DFT results

| Crystal | Space group | Case | Functional | Result |
|---|---|---|---|---|
| LiTlMgTe2 | I-4m2, tetragonal | - | r2SCAN+rVV10 | volume 30 Å³/atom |
| Sr2Be2SbAs3 | Cm, monoclinic | - | r2SCAN | volume 22 Å³/atom |
| CsLuZn3Se5 | R3m | - | G0W0@r2SCAN | least direct gap by G0W0 from r2SCAN 3.03 eV; excess of the least direct gap over the band gap by G0W0 from r2SCAN 0.00 eV |
| NiAs-type MoN | P63/mmc, hexagonal | - | PBEsol, harmonic | lowest optical phonon at Γ (negative if imaginary) by PBEsol 159 cm⁻¹; highest phonon at Γ without the LO shift by PBEsol 637 cm⁻¹; lowest phonon among the waves that double the cell (negative if imaginary) by PBEsol -159 cm⁻¹; most imaginary phonon (negative, or 0 if there is none) by PBEsol -159 cm⁻¹; top of the phonon spectrum by PBEsol 637 cm⁻¹ |
| HfTaGaC | R3m, rhombohedral | - | PBEsol, from the elastic constants | longitudinal sound speed of a polycrystal 4.99 km/s; shear sound speed of a polycrystal 2.81 km/s; Debye temperature from the elastic constants 374 K |
| Li4Sn | I-42d, tetragonal | - | r2SCAN | calculated band gap 0.2 eV |
| Si2(CN2)N2 | Aea2 | - | r2SCAN | electronic permittivity by r2SCAN 3.34 |
| Li3AuO2 | Ibam, orthorhombic | - | HSE06+D3 | calculated band gap 1.9 eV |
| La2Ga2VO7Br | P4bm, tetragonal | - | r2SCAN+U | magnetic moment 0.0 μB/atom |
| OsZn5 | P63/mmc, hexagonal | - | r2SCAN | formation energy 0.1 eV/atom |
| K2LiFeCl6 | P21/c, monoclinic | - | r2SCAN+U+rVV10 | formation energy -1.8 eV/atom |
| Sr5Sn2P6 | Pbam, orthorhombic | - | r2SCAN | density 4.05 g/cm³; energy above competing phases 0 meV/atom; cohesive energy 3.79 eV/atom |
| Th4O4Te3 | I4/mmm, tetragonal | NM calculation | r2SCAN | formation energy -2.9 eV/atom |
| PbCO3 | R3m, rhombohedral | gap: HSE06, wavelength: 589, thickness: 500 | r2SCAN+rVV10 | calculated Kane energy of the transition across the least direct gap 0.00 eV |
| CsLiTeO4 | I-4, tetragonal | - | HSE06 | magnetic moment 0.0 μB/atom |
| CsTl4F5 | P4/n, tetragonal | - | PBE | volume 26 Å³/atom |